{"compound": "Mg2HgIn2Pb", "space_group": "No. 6", "method": "LDA", "average DOS within approximately ±0.4 eV of the Fermi level [states/eV per atom]": 0.394}
{"compound": "HfTi3Ge2Si6", "space_group": "No. 3", "system": "P = 6 GPa", "method": "GGA-PBE", "average DOS within approximately ±0.4 eV of the Fermi level [states/eV per atom]": 0.348}
{"compound": "Hf2Zr3TaN6", "space_group": "P3m1", "system": "-4.5% biaxial strain in the (0001) plane", "method": "r²SCAN", "average DOS within approximately ±0.4 eV of the Fermi level [states/eV per atom]": 0.309, "E_strain [meV atom⁻¹]": 99.12, "mean in-plane stress σ_∥ (positive = tensile) [GPa]": -32.24}
{"compound": "Sr3Hf3Al16", "space_group": "No. 12", "method": "AM05", "average DOS within approximately ±0.4 eV of the Fermi level [states/eV per atom]": 0.410}
{"compound": "CoPtAl2", "space_group": "No. 44", "method": "GGA-PBEsol", "remark": "doubtful: the average over energy may be far from the value at the Fermi level itself, and can even change the other way", "average DOS within approximately ±0.4 eV of the Fermi level [states/eV per atom]": 0.436}
{"compound": "Hf3Nb5N8", "space_group": "No. 25", "method": "WC", "average DOS within approximately ±0.4 eV of the Fermi level [states/eV per atom]": 0.304}
{"compound": "WNbS3Te", "space_group": "No. 187", "system": "under uniaxial strain of -2.4% in the [11-20] direction", "method": "vdW-DF-cx", "average DOS within approximately ±0.4 eV of the Fermi level [states/eV per atom]": 0.380}
{"compound": "La2CoO4", "space_group": "No. 64", "system": "Cmc21 symmetry before relaxation", "method": "GGA-PBEsol", "remark": "doubtful", "average DOS within approximately ±0.4 eV of the Fermi level [states/eV per atom]": 0.300, "DOS spin polarization near E_F [%]": -52.54}
{"compound": "ordered WGe0.5Si1.5", "space_group": "No. 74", "system": "P = 6 GPa", "method": "SCAN", "average DOS within approximately ±0.4 eV of the Fermi level [states/eV per atom]": 0.126}
{"compound": "B3N2As", "space_group": "P-6m2", "method": "GFN1-xTB (tight binding)", "average DOS within approximately ±0.4 eV of the Fermi level [states/eV per atom]": 0.111}
{"compound": "V5B2Si", "space_group": "No. 140", "system": "+1.6% (100) biaxial strain", "method": "GGA-PBEsol", "average DOS within approximately ±0.4 eV of the Fermi level [states/eV per atom]": 0.482, "E_strain [meV atom⁻¹]": 9.090, "mean in-plane stress σ_∥ (positive = tensile) [GPa]": 8.094}
{"compound": "AgS", "space_group": "No. 15", "method": "PW91", "average DOS within approximately ±0.4 eV of the Fermi level [states/eV per atom]": 0.409}
{"compound": "YSbGa4Al2N8", "space_group": "I-4m2", "method": "revPBE", "average DOS within approximately ±0.4 eV of the Fermi level [states/eV per atom]": 0.127}
{"compound": "Sn2CdO3", "space_group": "Cmm2", "method": "r²SCAN+rVV10", "average DOS within approximately ±0.4 eV of the Fermi level [states/eV per atom]": 0.059}
{"compound": "WVO4", "space_group": "No. 10", "system": "ε = +1.5% along [001], all other strain components zero", "method": "GGA-PBE", "average DOS within approximately ±0.4 eV of the Fermi level [states/eV per atom]": 0.465, "maximum local spin moment [Bohr magnetons]": 1.336, "E_strain [meV atom⁻¹]": 2.413, "axial stress under uniaxial loading (tensile positive) [GPa]": 4.781}
{"compound": "CdNi2O4", "space_group": "No. 227", "system": "same cell size and shape as ZnNi2O4", "method": "GGA-PBEsol", "remark": "doubtful: the average over energy may be far from the value at the Fermi level itself, and can even change the other way", "average DOS within approximately ±0.4 eV of the Fermi level [states/eV per atom]": 0.533, "DOS spin polarization near E_F [%]": 73.27}